First-principles data

When monoclinic NbTl2CsF8 (No. 10) is calculated with r²SCAN, the E(VB) − E(VB−1) is 0.68 eV. When orthorhombic CaLiRb2Br5 (No. 36) is calculated with r²SCAN+rVV10, the E(VB) − E(VB−1) is 0.00 eV. When SrAlNbO5 (C2/c) is calculated with r²SCAN, the E(VB) − E(VB−1) is 0.12 eV. When elpasolite cesium sodium lanthanum bromide is calculated with r²SCAN+rVV10, the E(VB) − E(VB−1) is 0.00 eV. We ran r²SCAN+rVV10 on monoclinic LaLiK2Br6 (No. 14) and found that its E(VB) − E(VB−1) is 0.00 eV. We ran r²SCAN+rVV10 on monoclinic TiCs2Cl2F4 (No. 12) and found that its E(VB) − E(VB−1) is 0.00 eV. When triclinic SnCeLi2Cl8 (No. 2) is calculated with r²SCAN+rVV10, the E(VB) − E(VB−1) is 1.17 eV. When triclinic C12H19NNiSi (No. 2) is calculated with r²SCAN+rVV10, the E(VB) − E(VB−1) is 0.04 eV. When NH4Al(BH4)4 (Fddd) is calculated with r²SCAN+rVV10, the E(VB) − E(VB−1) is 0.00 eV. We ran r²SCAN+rVV10 on rhombohedral Th3NaRb3S8 (No. 166) and found that its E(VB) − E(VB−1) is 0.00 eV. When monoclinic LaGeTe3 (No. 14) is calculated with r²SCAN+rVV10, the E(VB) − E(VB−1) is 0.00 eV. When rhombohedral yttrium fluorosulfide (YSF) (No. 166) is calculated with r²SCAN, the E(VB) − E(VB−1) is 0.00 eV. We ran r²SCAN+rVV10 on tetragonal CdAgRbTe2 (No. 119) and found that its E(VB) − E(VB−1) is 0.00 eV. We ran r²SCAN+rVV10 on monoclinic ordered Mg0.5Hg0.5Se (No. 8) and found that its E(VB) − E(VB−1) is 0.04 eV. We ran r²SCAN on triclinic TiPN3 (No. 2) and found that its E(VB) − E(VB−1) is 0.69 eV. When monoclinic ScBi2K3Te6 (No. 12) is calculated with r²SCAN+rVV10, the E(VB) − E(VB−1) is 0.12 eV.